Compound & Symmetry & Case & Functional & Remark & Result \\
\hline
ScRh3 & Pm-3m & neutral Rh vacancy, Rh-rich & r2SCAN & - & ΔE_f 1.92 eV \\
Zr-Al compound Zr₂Al & I4/mcm & (211) surface & r2SCAN & - & vacuum work function 4.02 eV \\
lutetium hafnium tungsten oxide Lu₇HfW₈O₃₂ & C2 & - & HSE06 & - & ρ 10.03 g/cm3; ΔE vs. competing phases 118 meV atom⁻¹ \\
TbPt2Al & P63/mmc & - & r2SCAN & - & ρ 12.81 g/cm3; ΔE vs. competing phases 16 meV atom⁻¹; DOS at the Fermi level 0.46 per eV per atom \\
zirconium tantalum carbide ZrTa₅C₅ & C2/m & (010) surface & r2SCAN & - & vacuum work function 3.53 eV \\
NaCaLaRuO₆ & Pc & - & r2SCAN & - & formation enthalpy -2.32 eV per atom \\
Zr3Si2 & P4/mbm & dilute Fe solute & r2SCAN & - & dilute heat of solution of Fe 0.87 eV; dissolution energy of iron at saturation 1.02 eV; misfit volume of Fe -9.2 Å^3 \\
In-Al-Bi compound InAlBi₂ & I-42d & - & r2SCAN+rVV10 & - & degree of elongation of the equilibrium particle shape 1; flatness of the Wulff construction 1.01; area-weighted mean surface energy from the Wulff construction 0.516 J/m^2; nanoparticle formation energy (size 5 nm) 0.135 eV per atom; sphericity Ψ of the equilibrium particle shape 0.95 \\
tantalum niobium carbide Ta₂NbC₂ & C2/c & (11-1) surface & r2SCAN & - & surface formation energy 2.60 J/m^2 \\
sodium tin sulfide Na₄Sn₃S₈ & C2/c & - & an optimally tuned hybrid with spin-orbit coupling & - & theoretical electronic band gap 3.49 eV \\
Ca-Cu-Ga compound Ca₃Cu₃Ga₈ & Immm & - & r2SCAN+rVV10 & - & formation enthalpy -0.42 eV per atom \\
Pb₁₆CuZr₁₂Ti₃O₄₈ & P1 & - & r2SCAN & - & V/N 14.0 A^3/atom \\
chromium germanium telluride & R-3 & scheme: MBD-FI, parts: layers & HSE06 without dispersion (on r2SCAN+rVV10's structures) & - & exfoliation energy per unit area from dispersion-uncorrected HSE06 -0.7 meV/Å² \\
Ge₄SiSe₆ & Cc & point defect Ga(Ge) & the study of a defect (r2SCAN+rVV10, against HSE06's band edges) & - & defect formation energy (DFE) with E_F at the center of the band gap, under defect-favoring growth conditions 0.46 eV \\
HgZnGe₂As₄ & I-4 & - & r2SCAN & - & formation enthalpy -0.11 eV per atom \\
B₃₁AsN₃₂ & Imm2 & - & r2SCAN & - & electronic contribution to the dielectric constant from r2SCAN 4.44 \\
Ca7Sn16ReO32 & Cm & - & r2SCAN & - & K_0 78 GPa \\
zirconium vanadium oxide ZrVO₄ & P2/c & - & r2SCANh & - & maximum on-site magnetic moment 0.76 μ_B; magnetization 0.00 T; energy advantage of parallel spin alignment over the best alternative arrangement -2 meV per magnetic atom \\
Er-Fe-Co compound Er₂FeCo₂ & Cmce & - & r2SCAN & - & K_0 94 GPa \\
Fe-Ga-Al compound Fe₆GaAl₅ & Cmmm & - & r2SCAN & - & V/N 12.8 A^3/atom \\
Co-Ni compound Co₃Ni₇ & C2/m & - & r2SCAN & - & formation enthalpy 0.00 eV per atom \\
calcium platinum aluminum phosphide Ca₂Pt₇AlP₃ & I-4m2 & (114) surface & r2SCAN & - & vacuum work function 4.60 eV \\
cadmium beryllium telluride Cd₃BeTe₄ & P-43m & - & G0W0 with the Wannier-Mott model (from r2SCAN) & with the binding by the Wannier-Mott model & theoretical optical bandgap at the G0W0/BSE level 2.36 eV; G0W0-BSE energy of the first direct exciton 2.36 eV \\
CsBa3Ga5Se10Cl2 & P1 & - & r2SCAN+rVV10 & - & V/N 28.3 A^3/atom \\